DFT results

r2SCAN+rVV10 with HSE06 band edges predicts that the Ba vacancy (V_Ba) in Ba4SeS3 (Cmmm) (site 4j at 0 0.25 0.5) (remark: further charges may be stable) has a number of unpaired spins in charge state +2 of 0.00, a number of unpaired spins in charge state -1 of 1 and a number of unpaired spins in charge state -2 of 0.00. r2SCAN+rVV10 gives CaSrN (P21/m) a single-layer thickness (outermost atoms, center to center) of 2.87 Å, a basal spacing of the crystal of 6.74 Å and a shortest interlayer contact distance d_min of 4.47 Å. r2SCAN+rVV10 gives TiPdSe4 (P2/m) a monolayer work function of 5.43 eV, a single-layer thickness (outermost atoms, center to center) of 3.04 Å, a basal spacing of the crystal of 6.15 Å and a shortest interlayer contact distance d_min of 3.74 Å. DFT (r2SCAN) gives a neutral P vacancy in SrNi5P3 (Cmcm) (site 8f at 0 0.38 0.54, P-rich) an E_f of 2.90 eV. hybrid DFT (HSE06) predicts that a Cl interstitial (Cl_i) in LiCl·H2O (Cmcm) has a transition level ε(0/+) measured from the VBM of 2.22 eV, a transition level ε(0/+) measured down from the CBM of 4.72 eV, a transition level ε(-/0) measured from the VBM of 2.89 eV and a transition level ε(-/0) measured down from the CBM of 4.05 eV. DFT (r2SCAN) predicts that AlGa2Nb (101) (I-4m2) (terminated by Ga over Al) has an E_vac − EF of 4.21 eV. hybrid DFT (HSE06) gives the H interstitial (H_i) in Ti2CaO5 (Pbam) a transition level ε(0/+) measured from the VBM of 3.78 eV, a transition level ε(0/+) measured down from the CBM of 0.51 eV, a transition level ε(-/0) measured from the VBM of 4.11 eV and a transition level ε(-/0) measured down from the CBM of 0.18 eV. DFT (r2SCAN) predicts that the neutral Cd vacancy (V_Cd) in wurtz-stannite GaCd2AgS4 (Cd-rich) has an E_f of 3.92 eV. hybrid DFT (HSE06) gives a pair made of Ta at the Zr position and La at the Zr position (Ta_Zr–La_Zr) in monoclinic ZrO2 (remark: the host may rearrange around La_Zr–Ta_Zr(+2); shallow levels aren't counted) a highest stable charge state q_max of 2 e. DFT (r2SCAN) predicts that VSrHTeO6 (001) (P21/c) (terminated by H over O (out of TeO), O, O, Te (out of TeO) and VO) has an outward displacement of the outermost H atoms relative to the slab centre of 0.18 Å. r2SCAN with HSE06 band edges gives Al at the Hf position (Al_Hf) in SnHf3O8 (P2) (site 1c at 0.5 0.5 0) a zero-phonon line for electron capture in charge state 0 of 4.02 eV, a relaxation energy for electron capture in charge state 0 of 1.41 eV, an average phonon energy ⟨ħω⟩ for electron trapping at a defect of charge 0 of 51 meV, a S (Huang–Rhys, lower bound) for e⁻ capture at q = 0 of 27.8, a classical barrier for nonradiative electron capture in the 0 charge state of 1.21 eV and a luminescence band maximum for radiative capture of an electron by the defect with charge 0 of 2.61 eV. r2SCAN with HSE06 band edges gives Li on Mg's site in MgZn3O4 (Pmn21) (remark: further charges may be stable) a number of unpaired spins in charge state 0 of 1 and a number of unpaired spins in charge state -1 of 0.00. r2SCAN with HSE06 band edges gives the Cu interstitial (Cu_i) in alpha-GaF3 (remark: further charges may be stable) a zero-phonon line for electron capture in charge state +2 of 4.02 eV, a relaxation energy for electron capture in charge state +2 of 1.86 eV, an average phonon energy ⟨ħω⟩ for electron trapping at a defect of charge +2 of 45 meV, a S (Huang–Rhys, lower bound) for e⁻ capture at q = +2 of 41.1, a classical barrier for nonradiative electron capture in the +2 charge state of 0.62 eV and a luminescence band maximum for radiative capture of an electron by the defect with charge +2 of 2.16 eV. hybrid DFT (HSE06) gives substitutional Nd on the Ag site in CsAg5Te3 (P42/mnm) (site 4g at 0.18 0.82 0) (remark: further charges may be stable; 4f levels left out) a transition level ε(+/2+) measured from the VBM of 0.48 eV, a transition level ε(+/2+) measured down from the CBM of 0.05 eV, a transition level ε(0/+) measured from the VBM of 0.51 eV and a transition level ε(0/+) measured down from the CBM of 0.01 eV. r2SCAN+U gives cubic double perovskite NbCrSr2O6 (110) (terminated by half a layer of O over Sr2CrNbO2) a sphere-integrated magnetisation of the outermost chromium atoms of 2.18 μ_B. DFT (r2SCAN) gives the (110) surface of C15 HfCo2 (Fd-3m) (ending in Co over HfCo) an E_vac − EF of 4.26 eV.